Calculated properties

When an Y₅Al(001) slab (space group P4/mmm) (Y termination above Y and Y) is calculated with r2SCAN meta-GGA, the WF is 2.87 eV.
When a LaMgGa(0001) slab (space group P6̄2m) (La₃Ga termination above Mg₃Ga₂) is calculated with r2SCAN meta-GGA, the WF is 2.86 eV.